Q: What does r2SCAN+rVV10 give for Au replacing Al in Al4Sb3As [P-43m, cubic] (an ordered alloy) (remark: this charge state isn't settled)?
A: The nearest-neighbour Au–As distance, charge state 0 is 2.50 Å and the off-center displacement of Au (charge state 0) is 0.19 Å.